## Ni3N in P6322, (11-20) surface, 4.5 Å film
GAM results
density of states within about 0.2 eV of the Fermi energy: 1.014 states/eV per atom

## Hf<sub>3</sub>AuCu<sub>2</sub>Zn<sub>3</sub>(10-10) surface in P-62m, #189, 6.0 Å film
BEEF-vdW results
density of states within about 0.2 eV of the Fermi energy: 1.213 states/eV per atom

## Mg<sub>3</sub>Au<sub>2</sub>In(101) surface in P4/mmm, #123, 6.3 Å film
PBEsol results
density of states within about 0.2 eV of the Fermi energy: 0.463 states/eV per atom

## Pt<sub>4</sub>Ni(110) surface in I4/m, #87, 4.3 Å film
LDA results
density of states within about 0.2 eV of the Fermi energy: 2.293 states/eV per atom
spin polarization near the Fermi level: -17.03 %
maximum site-projected spin moment: 0.705 Bohr magnetons

## Hf4CuZn3 in P4/mmm, (110) surface, 11.4 Å film
BEEF-vdW results
density of states within about 0.2 eV of the Fermi energy: 0.951 states/eV per atom

## MgZrAg(101) surface in P4/nmm, #129, 12.6 Å film
optB88-vdW results
density of states within about 0.2 eV of the Fermi energy: 0.640 states/eV per atom

## AuCu<sub>2</sub>Zn(100) surface in I-4m2, #119, 3.8 Å film
PBEsol results
density of states within about 0.2 eV of the Fermi energy: 0.353 states/eV per atom

## CaRhGa3 in I4mm, (100) surface, 8.4 Å film
r2SCAN results
density of states within about 0.2 eV of the Fermi energy: 0.520 states/eV per atom

## Sr3Pd2As3 in Cmcm, (001) surface, 7.9 Å film
r2SCAN results
density of states within about 0.2 eV of the Fermi energy: 0.704 states/eV per atom

## CaZnIn<sub>4</sub>, slab cut parallel to the (110) plane, about 13 Å thick (on the ordered crystal's own axes)
PBEsol results
density of states within about 0.2 eV of the Fermi energy: 0.400 states/eV per atom

## HfZr<sub>2</sub>TiN<sub>4</sub>(11-20) surface in P3m1, #156, 6.2 Å film
r2SCAN+SOC results
density of states within about 0.2 eV of the Fermi energy: 0.519 states/eV per atom

## LaAuZn<sub>2</sub>In in I-4m2, #119
r2SCAN results
density of states within about 0.2 eV of the Fermi energy: 0.640 states/eV per atom

## ZrCu3 in P63/mmc, (10-10) surface, 9.7 Å film
PBEsol results
density of states within about 0.2 eV of the Fermi energy: 0.566 states/eV per atom

## Ru3RhPt2 in P3m1, (11-20) surface, 5.4 Å film
r2SCAN+D3(BJ) results
density of states within about 0.2 eV of the Fermi energy: 1.537 states/eV per atom

## Pd<sub>3</sub>Cu<sub>2</sub>In(010) surface in Cmmm, #65, 18.5 Å film
OFR2 results
density of states within about 0.2 eV of the Fermi energy: 0.291 states/eV per atom

## AgTeSe<sub>4</sub>(110) surface in P2/c, #13, 7.9 Å film
r2SCAN results
density of states within about 0.2 eV of the Fermi energy: 0.412 states/eV per atom

## Zr<sub>2</sub>WSi<sub>2</sub>(100) surface in P4/mbm, #127, 13.3 Å film
r2SCAN+SOC results
density of states within about 0.2 eV of the Fermi energy: 0.624 states/eV per atom

## UMoC<sub>2</sub>(001) surface in Pnma, #62, 5.5 Å film
PBEsol results
density of states within about 0.2 eV of the Fermi energy: 1.195 states/eV per atom

## LaScGa2 in Fm-3m, (110) surface, 5.0 Å film
PBEsol results
density of states within about 0.2 eV of the Fermi energy: 1.084 states/eV per atom

## TiVAl<sub>2</sub>, slab cut parallel to the (100) plane, about 8 Å thick ({110} on the underlying tetragonal axes), with In for the outermost Al
PBEsol results
density of states within about 0.2 eV of the Fermi energy: 0.820 states/eV per atom
maximum site-projected spin moment: 0.092 Bohr magnetons

## MoRu<sub>6</sub>, slab cut parallel to the (001) plane, about 12 Å thick ({210} on the underlying cubic axes), with Co for the outermost Ru
LDA results
density of states within about 0.2 eV of the Fermi energy: 1.234 states/eV per atom
spin polarization near the Fermi level: -14.11 %
maximum site-projected spin moment: 1.079 Bohr magnetons

## SrCa<sub>2</sub>Ga<sub>2</sub> in I4/mmm, #139
vdW-DF results
density of states within about 0.2 eV of the Fermi energy: 0.817 states/eV per atom

## HfNb<sub>2</sub>Mo(110) surface in P4/mmm, #123, 6.8 Å film
PBEsol results
density of states within about 0.2 eV of the Fermi energy: 1.196 states/eV per atom

## Hf<sub>2</sub>TiSe<sub>2</sub>Te<sub>4</sub> in C2/m, #12
vdW-DF3-opt2 results
density of states within about 0.2 eV of the Fermi energy: 0.304 states/eV per atom